We ran r2SCAN on r2SCAN+rVV10 geometries on an O atom (in C9H17N2O3Zr; bonded to C and O; accepting an H bond from O) of the adsorbed product of the step O-Zr(C5H5)(NMe2)2* + O3 → O-Zr(C5H5)(NMe2)(NMeCH2-OOOH)* (earlier: ZrCp(NMe2)3 binds at O-H and loses NMe2 as HNMe2) on OH-terminated α-cristobalite SiO2(101) bearing 4.9 single Si–OH groups per square nanometer (adsorbed at a surface density of 0.61 × 10¹⁴ per cm²) (remark: the product may have lower forms) and found that its ground-state q_Bader(O) is -0.59 e. When substitutional N on the O site in amorphous Ga-Zn-O (Ga:Zn = 1:5) (at the oxygen site with four zinc nearest neighbours at 1.93, 1.95, 1.95 and 2.02 Å prior to defect formation) is calculated with r²SCAN (remark: a learned potential made the glass; not checked against measurements, and a related check on crystals missed; one site in one model), the (+1/−1) defect level above the top of the valence band is 0.22 eV. We ran ωB97M-V//ωB97X-D3(BJ) on the gas-phase dissociative electron attachment e⁻ + MoF3(NH2) → MoF3 + NH2⁻ (remark: not checked against measurements) and found that its thermodynamic energy threshold E_thr at 0 K is 2.20 eV. We ran rev-vdW-DF2//r2SCAN+rVV10 on the reaction MoCl4* + H2 → MoHCl3* + HCl on wurtzite CoO(0001) with 5.7 bridging OH per nm² (a model of cobalt's native oxide), carrying the product of MoCl5 → MoCl4* + Cl* (1.40 nm² cell) (remark: not checked against measurements; a lower path may exist; a spin crossing wasn't calculated; the precursor's own reaction is doubtful; this method nearly closes the oxide's gap) and found that its activation barrier from the adsorbed state is 0.86 eV and its transition-state level, with the zero of energy at the separated reactants is 0.90 eV. When silver at the coincidence-lattice interface of copper (111) with the (0001) face of β-phase Si3N4 (0.50 nm² of interface per solute atom, surface cell ratio 9:1, relative rotation 0°, residual Si3N4 strain -0.3% / -0.3%) is calculated with r²SCAN (remark: not checked against measurements; an idealized interface, with no sites tried inside the Si3N4; may not be fully relaxed; the conductor would break within itself first; the fracture surfaces are metastable), the ΔE_seg (free surface) for a solute moving from a bulk Cu substitutional site onto the Cu fracture surface, negative if bound is -0.78 eV. When the reaction N-H* + Mo(NtBu)2(NMe2)2 → N-Mo(NtBu)2(NMe2)* + HNMe2 (Mo(NtBu)2(NMe2)2 = bis(tert-butylimido)bis(dimethylamido)molybdenum) at a full inhibitor layer of acetic acid (bound by AcOH + NH2* → C2H3O2* + NH3; 4.3 per nm²) on amorphous Si3N4 film surface with NH2 and NH site densities of 4.3 and 4.3 nm⁻², respectively (10 Pa gas pressure, 1.16 nm² cell) is calculated with transition-state theory on optB88-vdW//r2SCAN+rVV10 (remark: not checked against measurements; an unconfirmed saddle; its edge-sharing tetrahedra may be unusually reactive; one patch of a glass that a learned potential made; the slab has a lower form; with estimated vibrations), the log10 of the rate constant of the reverse reaction in s⁻¹ at 250 °C is 12.6 and the log10 of the reaction probability at 250 °C is -18.6. When the gas-phase dissociative electron attachment e⁻ + RuCpEt(CO)2 → RuCp(CO)2 + C2H5⁻ is calculated with PBE0-D3(BJ)//ωB97X-D3(BJ) (remark: not checked against measurements), the thermodynamic energy threshold E_thr at 0 K is 2.51 eV. When Mg on Si's site next to Si on C's site in 4H-SiC [P63mc] (4H polytype, charge 0, C3v symmetry, atom: the defect's Mg, with 4 C and 4 Si as neighbours) is calculated with r²SCAN, the Einstein frequency along the stiffest axis (all other atoms fixed) is 459 1/cm, the single-atom vibrational frequency along the axis of intermediate stiffness with all other atoms frozen is 452 1/cm and the lowest principal Einstein frequency of the atom with the rest of the lattice held fixed is 419 1/cm. We ran LDA on wz-AlN:Sr,Sn with 8.33% Sr and 8.33% Sn as percentages of all cation sites (fully relaxed, single Al40Sr4Sn4N48 SQS) (remark: the same calculation in r2SCAN+rVV10 missed its lab check) and found that its ε∞ perpendicular to c is 5.01 and its ε∞ parallel to c is 5.22. We ran r2SCAN+rVV10 on gadolinium-doped ZrO2 in the polar Pca2_1 phase, Gd on 6.25% of cation sites with compensating V_O on 1.56% of O sites (zero stress, one Zr30Gd2O63 SQS supercell, coherent switching, oxygen moving across the cation planes, Pbcm pathway) and found that its average displacement of the anions with respect to the cations is 0.735 angstrom and its Z* of an anion averaged over its travel is -2.01 e. We ran GGA-PBEsol on a supported cluster of 6 gold atoms on bare β-Mo2N(001) (most stable isomer lying flat on the surface) (remark: the flat form isn't level) and found that its minimum Au–Au distance within the cluster is 2.62 angstrom, its min. distance to a surface molybdenum atom is 2.72 angstrom, its cluster charge by Bader (QTAIM) partitioning is -2.38 e, its μ_spin(cluster), Hirshfeld is 0.0 μB and its energy to detach the cluster from the support with its shape held frozen (positive if bound) is 13.89 eV. When gaseous SiCl3(OMe)⁺ (doublet, cation of: trichloro(methoxy)silane) is calculated with ωB97X-D3(BJ), the ∠(Cl–Si–O)_max is 107 degrees. When the gas-phase dissociative ionization e⁻ + PH(tBu) → PH⁺ + tBu + 2 e⁻ is calculated with CCSD(T)//ωB97X-D3(BJ) (remark: not checked against measurements), the thermodynamic energy threshold E_thr at 0 K is 12.73 eV. When the point defect S_O in monoclinic hafnia [#14] (charge +3, spin 1/2, on the O site with 3 Hf at a mean 2.08 Å, about C1 symmetry, nucleus: Hf with 6 O at 2.01 to 2.29 Å and 1 S at 2.49 Å, 2.49 Å from the atom with the most spin) is calculated with PBEsol on HSE06 geometries (remark: this charge is never the stable one), the Voronoi atomic spin population ρ is 0.002 electrons. We ran ωB97M-V/C-PCM//B3LYP-D4 on Si-N bond breaking by H2O (H2SO4-assisted, aqueous, Si3N4 cluster model Si(NH2)3-NH2) (reactants plus 3 explicit H2O, preformed etchant complex conc. 1 M, associative mechanism) (remark: this method missed its lab check; in ωB97M-V/SMD it lies below a neighboring minimum, so is no barrier from that side) and found that its ΔG(separated reactants → TS2) at 25 °C (H transfer) is -66.2 kJ mol⁻¹. We ran HSE06 on r2SCAN+rVV10 geometries on monoclinic (P21/c) Hf0.5Zr0.5O2 with Al on 6.25% of the cation sites and compensating vacancies on 1.56% of the O sites (clamped to the polar phase's (001) plane at 0% biaxial strain, in its own lowest orientation, one quasi-random Hf15Zr15Al2O63 cell) (remark: not checked against measurements) and found that its calculated VBM–CBM gap (counting any defect levels) is 5.39 eV. When the process e⁻ + Co(CO)(NO)(PF3) → Co(CO)(NO)⁻ + PF3 (DEA, gas phase) is calculated with ωB97M-V//ωB97X-D3(BJ) (remark: not checked against measurements; spin-contaminated), the thermodynamic energy threshold E_thr at 0 K is -0.37 eV. We ran CCSD(T)//ωB97X-D3(BJ) on the gas-phase dissociation MgH(OMe) → Mg(OMe) + H (remark: not checked against measurements) and found that its D_0 is 2.97 eV. We ran r²SCAN on ZrO2:Ca (3.12 cat%) in the monoclinic P21/c phase with compensating V_O on 1.56% of sites (fully relaxed, single Zr31CaO63 SQS) (remark: not checked against measurements) and found that its orientationally averaged ε∞ is 4.78. We ran HSE on ordinary oxygen site in the vicinity of the interface of amorphous HfO2 on amorphous In3GaZn2O8 (2.8 Å into the amorphous In3GaZn2O8 from interface 2, total charge +1, reaction: O-H → H on another O, sought towards the channel's middle) (remark: one path at one site in one model; the products have a lower arrangement; not checked against measurements) and found that its reverse energy barrier is 0.44 eV and its reaction energy is -0.40 eV. We ran r2SCAN with HSE06 band edges on the point defect As_Mg in rutile magnesium fluoride (remark: a further charge may be stable) and found that its highest stable charge q is 1 e and its lowest stable charge state is -3 e. We ran binary-encounter-Bethe (BEB) theory on Hartree-Fock orbitals with an ωB97M-V threshold on gaseous IrO2 (name: iridium dioxide) (remark: not checked against measurements; its ionization threshold is unsure; Hartree-Fock's electronic state may differ from DFT's) and found that its peak electron-impact total ionization cross section (TICS) is 7.00 Å² and its electron energy E_max at peak ionization cross section is 94 eV. We ran ωB97M-V//r2SCAN+rVV10 on the reaction OH* + H* → H2O(g) (recombinative desorption) at two neighbouring top atoms (Ga-OH and Ga-H) on GaN(0001) with co-adsorbed H on surrounding sites (θ_H = 0.75 ML, cell area 1.05 nm²) (remark: r2SCAN+rVV10 missed its lab check on barriers) and found that its activation energy is 1.86 eV, its reverse activation barrier measured from the adsorbed final state is 0.15 eV and its energetic span δE, max(Ej − Ei) with state j after state i, desorption included is 3.07 eV. We ran CCSD(T)//PBE0-D3(BJ) on the gas-phase reaction ZnEt2 → ZnHEt + C2H4 (remark: not checked against measurements) and found that its 298 K reaction enthalpy is 105.9 kJ mol⁻¹.